formula; system; functional; remark; result
amorphous Ga-Zn mixed oxide with a molar Ga-to-Zn ratio of 1:5; "O atom (neighbours Ga at 1.80 Å (which has 3 O), Zn at 2.06 Å (4 O), Zn at 2.11 Å (4 O), Zn at 2.16 Å (4 O); 2.41 Å from the defect) at an O vacancy (charge +2; the missing O was bonded to 2 Ga and 1 Zn; nearest metals Ga at 1.9 Å, Zn at 2.2 Å, Zn at 3.3 Å, Zn at 3.5 Å and Zn at 3.5 Å), 1 eV line broadening, absolute energy scale set by the measured peak of ZnO"; LAK with a full core hole on r2SCAN geometries; "not checked against measurements; a learned potential made the glass; includes a lasting rearrangement of the glass"; "O K-edge XAS peak cross-section (1st of 5 peaks) 0.94 Mb; O K-edge absorption cross section at the 2nd of 5 peaks 0.69 Mb; O K-edge XAS peak height (absolute cross section, 3rd of 5 peaks) 0.79 Mb; photoabsorption cross-section σ at O K-edge peak 4 of 5 0.58 Mb; photoabsorption cross-section σ at O K-edge peak 5 of 5 0.45 Mb"
clean θ-TaN(0001) (Ta-terminated); ordered monolayer of the carboxylic acid C9H18O2 (R-COOH → RCOO* + ½ H2, R = octyl), molecular coverage 5.38 nm⁻², 2 per periodic cell; r2SCAN+rVV10 on rev-vdW-DF2 geometries; "not checked against measurements; the uncoated surface has a lower, rebuilt form; a carboxylate has bent over, and binds through its carbon too"; average reaction energy per adsorbate (uncoated surface and gas as reference, negative = favourable) -3.51 eV
fluorinated monoclinic HfO2(001), with 7.6 bridging F per nm², then modified (added HF: 0.9 per nm²); recoil ejection of F from the surface, 8.155 eV F recoil perpendicular to and away from the surface, outermost site, 1 F–Hf surface bond, cell area 1.06 nm², 0 K, one run; r2SCAN molecular dynamics; the fragment may still share charge with the slab where its flight was stopped; "m(F) within the atomic spheres at t = 6.09 fs 0.00 μ_B; m(F) within the atomic spheres at t = 12.93 fs 0.00 μ_B; m(F) within the atomic spheres at t = 19.37 fs 0.00 μ_B; m(F) within the atomic spheres at t = 28.06 fs 0.00 μ_B; m(F) within the atomic spheres at t = 37.06 fs 0.00 μ_B; m(F) within the atomic spheres at t = 47.56 fs 0.26 μ_B"
alpha-alumina; Zr(Al)–C(O) center, charge-state-specific ground-state geometry; DD-r2SCAN; not checked against measurements; relaxation volume in charge state 0 15.6 Å3